compound, system, theory, remark, result
Ru (0001)/TiO2 (001) (brookite structure) stack, -, r2SCAN+rVV10, this method failed a lab check: a work of adhesion's change between two substrates, ideal work of separation 1.55 J/m^2; work of adhesion (limited to the metal's work of cohesion) 1.55 J/m^2; contact angle θ 121 deg
WTeSe/HfSe2 bilayer, -, r2SCAN+rVV10, -, adhesion energy 15.56 meV/Å²; interlayer distance 3.48 Å; interface dipole energy -0.051 eV
"tetragonal ZnSiAs2 (100)/tetragonal ZnSnP2 (100) interface, fit 3", -, r2SCAN+rVV10, -, closest atomic contact across the interface 2.32 Å
NbO on β-Ga2O3(100), -, r²SCAN, -, interfacial energy per unit area (γ_int) -2.04 J/m^2
6H-SiC (0001)/LuSi interface, -, r²SCAN, -, interfacial energy per unit area (γ_int) 2.03 J/m^2
Ir (111)/C (110) (diamond structure) stack, -, r2SCAN+rVV10 with HSE06 band edges, -, n-SBH 4.08 eV
B substituting for Si at the C54-TiSi2(311)/Si(111) interface, 1.3×10¹⁴/cm², HSE, another sort of site lies lower; a nearly equal site gives another shift; a lone dopant may differ; an idealized interface; the same calculation in r2SCAN failed its lab check, "electron SBH 0.56 eV; Schottky barrier height to p-type material, φ_Bp 0.59 eV"
In0.375Ga0.625As0.625P0.375/GaAs0.9375P0.0625 on GaAs0.9375P0.0625(001), -, HSE06 with spin–orbit coupling, -, conduction band offset of GaAs0.9375P0.0625 with respect to In0.375Ga0.625As0.625P0.375 0.153 eV; valence band offset of In0.375Ga0.625As0.625P0.375 with respect to GaAs0.9375P0.0625 -0.025 eV; computed bandgap of In0.375Ga0.625As0.625P0.375 1.256 eV; computed bandgap of GaAs0.9375P0.0625 1.385 eV
Ge (001)/Er5Si3 interface, -, r2SCAN with HSE06 band edges, 4f levels left out, n-SBH 0.26 eV; p-SBH 0.39 eV
CdS (0001)/TiAl2 interface, -, r²SCAN, -, interfacial energy per unit area (γ_int) 0.11 J/m^2
β-Ga2O3 (100)/TiAl interface, -, r²SCAN, -, interfacial energy per unit area (γ_int) -1.63 J/m^2
"interfacial O interstitial, TiN(001) on Si(001)", 0.67×10¹⁴/cm², r²SCAN, an idealized interface; this method failed its lab check, "electron Schottky barrier height shift, doped minus undoped 0.00 eV"
trigonal TiS2 (0001)/monoclinic BeP2 (11-1) interface, -, r2SCAN+rVV10, -, ideal work of separation 0.74 J/m^2; minimum distance across the interface d_min 2.07 Å; interface dipole potential 1.66 eV
"Si (111)/CrSi interface, with interfacial Be", -, r²SCAN, -, interfacial energy per unit area (γ_int) 0.92 J/m^2
"a-SiO2/largely crystalline HfO2 with a dipole layer of mixed oxide, 50% Ba plus 50% In, dosed at 3.6×10¹⁴ cations cm⁻²", -, r²SCAN, a learned potential made the glass; this method failed its lab check, "V_th shift -0.468 V; thickness increment Δt 1.380 Å; energy relative to the crystalline oxide, normalised per cation -0.755 eV"
SbZr on top of SiO2, -, r²SCAN, a learned potential made the glass, WF_eff 4.146 eV; separated-electrode WF 4.297 eV; unrelaxed W_ad 0.281 J/m^2
interface of PbTiO3 with LaGaO3 (substrate: LaGaO3(001)), -, a dielectric-dependent hybrid with spin–orbit coupling, -, valence band offset of PbTiO3 with respect to LaGaO3 1.209 eV; computed bandgap of PbTiO3 2.383 eV; computed bandgap of LaGaO3 5.822 eV
Ni(001) on BeO(10−10) (wurtzite structure), -, r2SCAN+rVV10, -, interfacial distance 2.05 Å
cubic YMg (110)/cubic Gd2O3 (110) interface, -, r2SCAN+rVV10, this method failed a lab check: work of separation, ideal work of separation 1.89 J/m^2
tetragonal Sn (110)/trigonal SnS2 (0001) interface, -, r2SCAN+rVV10, -, minimum distance across the interface d_min 2.82 Å; interface dipole potential -0.72 eV
film of rhombohedral Bi2Se3 (0001) on SiO2 (110) [I-42d], -, r2SCAN+rVV10 with HSE06 band edges, -, valence band offset of Bi2Se3 with respect to SiO2 3.76 eV
4H-SiC (000-1)/Ni3B interface, -, r²SCAN, -, interfacial energy per unit area (γ_int) 1.33 J/m^2
Pd on top of Al2O3, -, r2SCAN with HSE06 band edges, a learned potential made the glass; doubtful, p-SBH 3.336 eV
MoTeSe on WSSe, -, r2SCAN+rVV10 with HSE06 band edges, -, conduction band offset of MoTeSe with respect to WSSe -0.827 eV